Simulation summary

PBEsol gives Pt3PdBi8 (R-3) a density of states within about 0.4 eV of the Fermi level of 0.431 states/eV per atom.
HSE06@PBE gives a sheet of HfZrO3Te (Pmm2) (2 layers) (remark: doubtful) an electron affinity of 3.79 eV.